Q: What does r²SCAN give for Ni at the Σ5 (210)[001] symmetric tilt grain boundary in bcc Mo (substituting on the most open Mo site, one solute atom per 0.89 nm²) (remark: this method missed its lab check)?
A: The E_seg relative to a substitutional site in bulk Mo (negative if bound) is -0.21 eV.